Crystal; Case; Functional; Remark; 0 K thermochemical limit for the reaction [eV]
gas-phase dissociative electron attachment e⁻ + Zr(SiMe3)(OMe)3 → Zr(OMe)3⁻ + SiMe3; -; r2SCAN-D4//ωB97X-D3(BJ); not checked against measurements; 2.15
gas-phase ion-pair formation e⁻ + GeH2(NMe2) → GeH2⁻ + NMe2⁺ (rearranged) + e⁻; -; ωB97M-V//ωB97X-D3(BJ); not checked against measurements; 6.75
the gas-phase dissociative ionization e⁻ + BCl2(hmds) → BCl(hmds)⁺ + Cl + 2 e⁻; hmds: bis(trimethylsilyl)amido; ωB97M-V//ωB97X-D3(BJ); not checked against measurements; 10.27
gas-phase dissociative electron attachment e⁻ + CrCp(OH) → CrCp + OH⁻; -; ωB97M-V//ωB97X-D3(BJ); not checked against measurements; 2.73
gas-phase dissociative ionization e⁻ + Ti(OMe)4(SMe2) → Ti(OMe)3(SMe2)⁺ + OCH3 + 2 e⁻; -; r2SCAN-D4//ωB97X-D3(BJ); not checked against measurements; 8.70
gas-phase dissociative ionization e⁻ + AsCl2(OiPr) → AsCl(OiPr)⁺ + Cl + 2 e⁻; -; B2GP-PLYP-D3(BJ)//ωB97X-D3(BJ); not checked against measurements; 10.79
gas-phase dissociative electron attachment e⁻ + SbH2(OtBu) → SbH(OtBu) + H⁻; -; PBE0-D3(BJ)//ωB97X-D3(BJ); not checked against measurements; 2.02
gas-phase dissociative electron attachment e⁻ + YH(NMe2)2 → YH(NMe2)⁻ + NMe2; -; CCSD(T)//ωB97X-D3(BJ); not checked against measurements; 2.81
the gas-phase ion-pair formation e⁻ + Ru(NH2)(hfac)(CO)2 → Ru(NH2)(hfac)(CO)⁻ + CO⁺ + e⁻; hfac: hexafluoroacetylacetonato; r2SCAN-D4//ωB97X-D3(BJ); not checked against measurements; 13.17
gas-phase ion-pair formation e⁻ + Htriaz → (CH3)2CHNN⁻ (as loosely held pieces) + NHiPr⁺ (rearranged) + e⁻; parent molecule: 1,3-diisopropyltriazene; CCSD(T)//ωB97X-D3(BJ); not checked against measurements; 6.09
gas-phase ion-pair formation e⁻ + SiH(NMe2)3 → Si(NMe2)3⁺ + H⁻ + e⁻; -; CCSD(T)//ωB97X-D3(BJ); not checked against measurements; 8.12
gas-phase dissociative ionization e⁻ + V(NtBu)Br3 → VBr3⁺ + NtBu + 2 e⁻; -; B2GP-PLYP-D3(BJ)//ωB97X-D3(BJ); "not checked against measurements; the double hybrid and the other functionals disagree"; 13.79
the gas-phase dissociative ionization e⁻ + Hf(OMe)4(SMe2) → Hf(OMe)3(SMe2) + OCH3⁺ (rearranged) + 2 e⁻; -; B2GP-PLYP-D3(BJ)//ωB97X-D3(BJ); not checked against measurements; 12.36
the gas-phase ion-pair formation e⁻ + ScH(OiPr)2 → Sc(OiPr)2⁺ + H⁻ + e⁻; -; B2GP-PLYP-D3(BJ)//ωB97X-D3(BJ); not checked against measurements; 8.02
the gas-phase dissociative ionization e⁻ + Cu(acac)(C2Me2) → Cu(acac) + MeC≡CMe⁺ + 2 e⁻; C2Me2: 2-butyne, acac: acetylacetonato; r2SCAN-D4//ωB97X-D3(BJ); not checked against measurements; 11.02
the gas-phase dissociative ionization e⁻ + Hf(OMe)4(py) → Hf(OMe)3(py) + OCH3⁺ (rearranged) + 2 e⁻; py: pyridine; PBE0-D3(BJ)//ωB97X-D3(BJ); not checked against measurements; 11.40
the gas-phase dissociative electron attachment e⁻ + MoCl5(hmds) → MoCl5 + hmds⁻; hmds: bis(trimethylsilyl)amido; PBE0-D3(BJ)//ωB97X-D3(BJ); not checked against measurements; -1.05
the gas-phase dissociative electron attachment e⁻ + CrO2(OH)(OtBu) → CrO2(OtBu) + OH⁻; -; B2GP-PLYP-D3(BJ)//ωB97X-D3(BJ); "not checked against measurements; the double hybrid and the other functionals disagree; spin-contaminated"; 4.36
the gas-phase dissociative ionization e⁻ + Ni(CO)(PMe3) → Ni(CO)⁺ + PMe3 + 2 e⁻; -; CCSD(T)//ωB97X-D3(BJ); "not checked against measurements; a large triples correction"; 9.85
the gas-phase ion-pair formation e⁻ + AsMe2(OSiMe3) → AsMe(OSiMe3)⁺ + CH3⁻ + e⁻; -; PBE0-D3(BJ)//ωB97X-D3(BJ); not checked against measurements; 9.85
the gas-phase ion-pair formation e⁻ + SeMe(tBu) → SeMe⁻ + tBu⁺ + e⁻; -; ωB97M-V//ωB97X-D3(BJ); not checked against measurements; 7.39
gas-phase dissociative ionization e⁻ + CrO2(OEt)2 → CrO(OEt)2⁺ + O + 2 e⁻; -; PBE0-D3(BJ)//ωB97X-D3(BJ); "not checked against measurements; the double hybrid and the other functionals disagree"; 12.35
the gas-phase dissociative electron attachment e⁻ + SbCl2(NEtMe) → SbCl(NEtMe)⁻ + Cl; -; CCSD(T)//ωB97X-D3(BJ); not checked against measurements; 1.91
gas-phase dissociative ionization e⁻ + Zr(NHMe)(NMe2)3 → Zr(NMe2)3 + NHMe⁺ (rearranged) + 2 e⁻; -; r2SCAN-D4//ωB97X-D3(BJ); not checked against measurements; 9.91